Compound & Symmetry & Case & Functional & Remark & Result \\
\hline
ScAl$_5$N$_6$ & P$\bar{4}$m2 & neutral scandium-site vacancy, calculated in a cell of 48 atoms & DFT-PBEsol & - & net μ$_{spin}$ per cell 1 Bohr magnetons; highest spin moment of any atom 0.163 Bohr magnetons \\
Ca2PdAu & Fm-3m & (110) surface, 5.0 Å film & PET-OMAD-S (machine-learned potential) & - & E$_{surf}$ 0.6 J m⁻² \\
Sn2S3Se & P-1 & - & HSE06+D3 & doubtful: differences from other cells or methods may come from unequal k-meshes, smearings or other settings & hole effective mass m$_h$* harmonically averaged over directions 0.637 m_0 \\
Ta$_3$Nb$_2$TiC$_6$ & P1 & neutral carbon-site vacancy (site 3 of 6), calculated in a cell of 24 atoms & DFT-r2SCAN & - & average nearest-neighbor outward relaxation at the defect site 0.056 Å; maximum host-atom displacement 0.069 Å \\